* GaPt2TiSr (I-4m2), -1.5% equibiaxial strain in (001): DFT (PBEsol) (remark: without LO-TO splitting) highest zone-center phonon frequency 251 cm-1